First-principles data

With DFT-r2SCAN, we obtain for a neutral vacant gallium site (VGa) in FeCo2Ga (P4/mmm, No. 123) (supercell of 32 atoms) a mean outward shift of the defect site's first shell of neighbours of -0.109 Å and a largest shift of a host atom of 0.112 Å.
With DFT-HSE06, we obtain for Se substituting for P in Th3P4 (I-43d) (1 in 16) (remark: doubtful: it includes the strain energy of another functional's geometry) a substitution energy of -0.5 eV.
Calculations on carbon-site boron (BC) (site 2 of 2) in HfNb2Ti3C6 (C2/m, No. 12) (substituted fraction x = 1/18) with DFT-PBEsol yield a density of states within about 0.4 eV of the Fermi level of 0.268 states/eV per atom.
With DFT-PBEsol, we obtain for a neutral Ba vacancy in BaCu2O4 (I41/a) (28-atom cell) a net spin moment of the cell of 2.001 μB and a largest spin moment on one atom of 0.150 μB.
With DFT-r2SCAN, we obtain for Ru3Co3Ni2Al4 (P2/m, No. 10) a net magnetic moment of 0.3 μB per atom.
With DFT-r2SCAN, we obtain for Rh8Co (I4/mmm) (remark: not the ground state) a density of states within about 0.2 eV of the Fermi level of 1.358 states/eV per atom, a spin polarisation near the Fermi level of 17.75 % and a largest spin moment on one atom of 1.973 μB.
With DFT-r2SCAN, we obtain for HfTiPt3Ni3 (Fmmm, No. 69) an energy of mixing from Ti2Pt3Ni3 and Hf2Pt3Ni3 in the Pmmm structure of 9.465 meV/atom.
With rev-vdW-DF2, we obtain for a two-dimensional (2D) nanosheet of GaAlSe3 (C2/m, No. 12) (1-layer slab) a mean electron effective mass of 0.24 electron masses.